First-principles data

AsS2 [P-1], (-111) surface, ending in AsS over S, from the bulk band edges; r2SCAN+rVV10; ionization potential 5.6 eV
BaSr2ZnO4 [Cmcm], (001) surface, ending in half a plane of BaZnO over O, from the bulk band edges; HSE06; ionization potential 5.0 eV
spinel CdFe2O4 [Fd-3m], (311) surface, ending in half a plane of O over O, from the bulk band edges; HSE06; ionization potential 6.4 eV
(0 0 1) MgAl₂O₄ surface [No. 63], outermost layer MgO, subsurface O, from the bulk band edges; r2SCAN; ionization potential 6.7 eV
(1 0 1̄) Ta₁₂MoO₃₃ surface [No. 5], outermost layer O, subsurface a half layer of Ta, a half layer of O, O (out of 3 O), a half layer of Ta, 2 O (out of 3 O), a half layer of O, a half layer of Ta and O, from the bulk band edges; HSE06; ionization potential 6.7 eV
YAlS3 [Pnma], (100) surface, ending in 2 S over Y, from the bulk band edges; HSE06; ionization potential 6.7 eV
(1 0 1) δ-GeS₂ surface, outermost layer S, subsurface Ge, S, S, GeS and S, from the bulk band edges; HSE06; ionization potential 6.2 eV
(1 0 0) ZrAuIn surface [No. 216], outermost layer a half layer of Au, subsurface ZrIn, from the bulk band edges; HSE06; ionization potential 4.7 eV
(1 1 0) LuYO₃ surface [No. 5], outermost layer O, subsurface YO, O and Y₂O, from the bulk band edges; r2SCAN; ionization potential 5.1 eV
(1 1 0) Ca₅Te₃O₁₄ surface [No. 64], outermost layer O, subsurface Ca, from the bulk band edges; HSE06; ionization potential 5.6 eV
(0 1 0) Ag₂TeS₃ surface [No. 9], outermost layer S, subsurface Ag and S, from the bulk band edges; r2SCAN; ionization potential 5.5 eV
(0 1 0) Ca₆Se₅S surface [No. 12], outermost layer Ca₂Se₂, subsurface Ca₂SeS, from the bulk band edges; HSE06; ionization potential 5.5 eV